First-principles data

- bare Ru(0001) surface, reaction AcOH → C2H3O2* + H* (by C-H scission; AcOH = acetic acid), supercell area 1.01 nm², p_gas = 10 Pa: transition-state theory on rev-vdW-DF2//r2SCAN+rVV10 (remark: this method missed its lab check on sticking probabilities) log10 of the forward rate constant from the adsorbed state (s⁻¹) at 250 °C 7.5
- non-crystalline HfO2 with 6.7 surface OH groups per square nanometer, reaction O-H* + HfCl4 → O-HfCl3* + HCl at a full inhibitor layer of butylamine (bound by BuNH2 + OH* → C4H10N* + H2O; 4.2 per nm²), supercell area 1.19 nm², p_gas = 10 Pa: transition-state theory on rev-vdW-DF2//r2SCAN+rVV10 (remark: not checked against measurements; from a constrained structure, not a true saddle; one patch of a glass that a learned potential made; the top may be a constrained point on the way into the layer; with estimated vibrations) log10 of the forward rate constant from the adsorbed state (s⁻¹) at 250 °C 8.8
- bare Mo(110), reaction pyrrole → NC4H4* + H* (by N-H scission), 1.12 nm² cell, gas at 10 Pa: transition-state theory on rev-vdW-DF2//r2SCAN+rVV10 (remark: this method missed its lab check on sticking probabilities; with estimated vibrations) log10 of the forward rate constant from the adsorbed state (s⁻¹) at 250 °C 6.5
- bare W(110) surface, reaction [CH3S]* + Hf(NMe2)4 → NMe2* + [CH3S]Hf(NMe2)3 (Hf(NMe2)4 = tetrakis(dimethylamido)hafnium) at a full inhibitor layer of methanethiol (bound by MeSH → CH3S* + ½ H2; 8.1 per nm²), less one molecule per cell,, supercell area 1.48 nm², p_gas = 10 Pa: transition-state theory on rev-vdW-DF2//r2SCAN+rVV10 (remark: not checked against measurements; an inhibitor lifts off the surface, over an unknown barrier; from a constrained structure, not a true saddle; the reference layer relaxed to a lower form; with estimated vibrations) log10 of the forward rate constant from the adsorbed state (s⁻¹) at 250 °C -23.5
- amorphous Al2O3 with 7.2 OH per nm², reaction O-H* + HfCl4 → O-HfCl3* + HCl at a full inhibitor layer of butylphosphonic acid (bound by BuPO3H2 + OH* → PC4H10O3* + H2O; 5.4 per nm²), 1.11 nm² cell, gas at 10 Pa: transition-state theory on optB88-vdW//r2SCAN+rVV10 (remark: not checked against measurements; from a constrained structure, not a true saddle; one patch of a glass that a learned potential made; the reference layer relaxed to a lower form; the slab has a lower form; with estimated vibrations) log10 of the forward rate constant from the adsorbed state (s⁻¹) at 250 °C -53.8
- a-Si3N4 surface bearing 4.3 NH2 groups and 4.3 NH groups per nm², reaction Ru(tmm)(CO)3 → Ru(tmm)(CO)2* + CO (Ru(tmm)(CO)3 = tricarbonyl(trimethylenemethane)ruthenium) at a full inhibitor layer of methanesulfonic acid (bound by MeSO3H + NH2* → CH3SO3* + NH3; 3.4 per nm²), supercell area 1.16 nm², p_gas = 10 Pa: transition-state theory on HSE06-D3(BJ)//r2SCAN+rVV10 (remark: not checked against measurements; from a constrained structure, not a true saddle; its edge-sharing tetrahedra may be unusually reactive; one patch of a glass that a learned potential made; the slab has a lower form; with estimated vibrations) log10 of the forward rate constant from the adsorbed state (s⁻¹) at 250 °C -24.0
- hydroxylated monoclinic ZrO2(-111) with 4.5 bridging OH nm⁻², reaction Ru(tmm)(CO)3 → Ru(tmm)(CO)2* + CO (Ru(tmm)(CO)3 = tricarbonyl(trimethylenemethane)ruthenium) at a full inhibitor layer of butanethiol (bound by BuSH + OH* → C4H9S* + H2O; 3.0 per nm²), less one molecule per cell,, supercell area 1.33 nm², p_gas = 10 Pa: transition-state theory on rev-vdW-DF2//r2SCAN+rVV10 (remark: not checked against measurements; from a constrained structure, not a true saddle; the constraint may raise the top; with estimated vibrations) log10 of the forward rate constant from the adsorbed state (s⁻¹) at 250 °C -6.8
- p(2×2) asymmetric-dimer structure of clean Si(100), reaction Si2H6 → SiH3* + SiH3*, supercell area 1.18 nm², p_gas = 10 Pa: transition-state theory on rev-vdW-DF2//r2SCAN+rVV10 (remark: this method missed its lab check on sticking probabilities; a lower path may exist; an approximate top, which may be no true saddle) log10 of the forward rate constant from the adsorbed state (s⁻¹) at 250 °C 6.5
- amorphous SiO2 with 4.1 OH per nm², reaction O-H* + Ru(chd)(CO)3 → O-Ru(CO)3(chd·H)* (Ru(chd)(CO)3 = tricarbonyl(1,3-cyclohexadiene)ruthenium) at a full inhibitor layer of trimethoxy(propyl)silane (bound by Si(nPr)(OMe)3 + H* → SiC5H13O2* + CH4O; 2.8 per nm²), 1.45 nm² cell, gas at 10 Pa: transition-state theory on optB88-vdW//r2SCAN+rVV10 (remark: not checked against measurements; from a constrained structure, not a true saddle; one patch of a glass that a learned potential made; the slab has a lower form; with estimated vibrations) log10 of the forward rate constant from the adsorbed state (s⁻¹) at 250 °C -43.9
- bare Cu(111) surface, reaction Si2Cl6 → Si2Cl5* + Cl* at a full inhibitor layer of butanethiol (bound by BuSH → C4H9S* + ½ H2; 6.1 per nm²), supercell area 1.48 nm², p_gas = 10 Pa: transition-state theory on rev-vdW-DF2//r2SCAN+rVV10 (remark: not checked against measurements; a surface atom is drawn up, over an unknown barrier; from a constrained structure, not a true saddle; its electronic state is in doubt; with estimated vibrations) log10 of the forward rate constant from the adsorbed state (s⁻¹) at 400 °C -25.1
- non-crystalline TiO2 with 4.1 surface OH groups per square nanometer, reaction O-H* + Ru(PhEt)(Et-chd) → O-Ru(Et-chd)(PhEt·H)* (Ru(PhEt)(Et-chd) = (1-ethyl-1,4-cyclohexadiene)(ethylbenzene)ruthenium), supercell area 1.46 nm², p_gas = 10 Pa: transition-state theory on rev-vdW-DF2//r2SCAN+rVV10 (remark: this method missed its lab check on sticking probabilities; a higher saddle may lie on the way; a lower path may exist; crowded by its periodic images; one patch of a glass that a learned potential made; the saddle covers only part of the step; with estimated vibrations) log10 of the forward rate constant from the adsorbed state (s⁻¹) at 250 °C -0.1
- Cu2O(100) with 5.6 bridging OH per nm² (a model of copper's native oxide), reaction [C6H6N]* + Hf(NMe2)4 → NMe2* + [C6H6N]Hf(NMe2)3 (Hf(NMe2)4 = tetrakis(dimethylamido)hafnium) at a full inhibitor layer of aniline (bound by aniline + OH* → C6H6N* + H2O; 4.2 per nm²), less one molecule per cell,, 1.43 nm² cell, gas at 10 Pa: transition-state theory on HSE06-D3(BJ)//r2SCAN+rVV10 (remark: not checked against measurements; a higher saddle may lie on the way; an unconfirmed saddle; with estimated vibrations) log10 of the forward rate constant from the adsorbed state (s⁻¹) at 250 °C -19.2
- non-crystalline Ta2O5 with 4.7 surface OH groups per square nanometer, reaction O-H* + MoO2Cl2 → O-MoO2Cl* + HCl at a full inhibitor layer of ethanol (bound by EtOH + OH* → C2H5O* + H2O; 4.7 per nm²), less one molecule per cell,, supercell area 1.27 nm², p_gas = 10 Pa: transition-state theory on optB88-vdW//r2SCAN+rVV10 (remark: not checked against measurements; from a constrained structure, not a true saddle; one patch of a glass that a learned potential made; the products lie above the transition state; the slab has a lower form; with estimated vibrations) log10 of the forward rate constant from the adsorbed state (s⁻¹) at 400 °C 9.9
- bare Co(0001) surface, reaction CoCp2 → C10H9Co* + H* (by C-H scission; CoCp2 = bis(cyclopentadienyl)cobalt), supercell area 0.84 nm², p_gas = 10 Pa: transition-state theory on optB88-vdW//r2SCAN+rVV10 (remark: r2SCAN+rVV10 missed its lab check on sticking probabilities; crowded by its periodic images; the adsorbed molecule has a nearly broken bond; with estimated vibrations) log10 of the forward rate constant from the adsorbed state (s⁻¹) at 250 °C 9.1
- bare TiN(100) slab, reaction [C5H7O2]* + Ru(EtCp)(dmpd) → dmpd* + [C5H7O2]Ru(EtCp)* (Ru(EtCp)(dmpd) = (2,4-dimethylpentadienyl)(ethylcyclopentadienyl)ruthenium) at a full inhibitor layer of acetylacetone (enol) (bound by Hacac → C5H7O2* + ½ H2; 3.4 per nm²), less one molecule per cell,, supercell area 1.78 nm², p_gas = 10 Pa: transition-state theory on rev-vdW-DF2//r2SCAN+rVV10 (remark: not checked against measurements; a structure isn't fully relaxed; from a constrained structure, not a true saddle; its electronic state is in doubt; with estimated vibrations) log10 of the forward rate constant from the adsorbed state (s⁻¹) at 250 °C -38.8
- OH-covered wurtzite CoO(0001) (5.7 bridging OH/nm²) as a model for the native oxide on Co, reaction [C2H3O2]* + Ru(tmm)(CO)3 → [C2H3O2]Ru(tmm)(CO)2* + CO (Ru(tmm)(CO)3 = tricarbonyl(trimethylenemethane)ruthenium) at a full inhibitor layer of acetic acid (bound by AcOH + OH* → C2H3O2* + H2O; 5.7 per nm²), less one molecule per cell,, supercell area 1.40 nm², p_gas = 10 Pa: transition-state theory on optB88-vdW//r2SCAN+rVV10 (remark: not checked against measurements; an unconfirmed saddle; this method nearly closes the oxide's gap; with estimated vibrations) log10 of the forward rate constant from the adsorbed state (s⁻¹) at 250 °C -14.4